| crystal | space group | method | result |
|---|---|---|---|
| NaCuPuCl6 | P-31c | r²SCAN+U+rVV10 | magnitude of the Pu spin magnetic moment with spin-orbit coupling 3.74 Bohr magnetons; net μ_spin (SOC) 3.86 μB per formula unit |
| tetragonal InSn2Sb (indium tin antimonide) | I-42d | r²SCAN+rVV10 | DOS at EF with SOC 0.02 per eV per atom |
| rhombohedral Ir-Cu compound Ir2Cu3 | R-3m | r2SCAN | energy width ΔE of the hyperbolic window 0.00 eV; interband ε2 averaged over 800–2500 nm 62 |
| cubic Zr-Ta-Al compound ZrTaAl4 | F-43m | r2SCAN | unscreened plasma frequency 4.27 eV; RMS Fermi velocity 5.68 ×10⁵ m/s; λ × ρ0 16.1 ×10⁻¹⁶ Ω m² |